DFT results

Zn4SeS3 (P-43m) was studied in PW91 (remark: doubtful: it includes the strain energy of another functional's geometry), where its enthalpy of mixing ΔH$_{mix}$ from the F$\bar{4}$3m end members ZnS and ZnSe equals 8.380 meV atom⁻¹.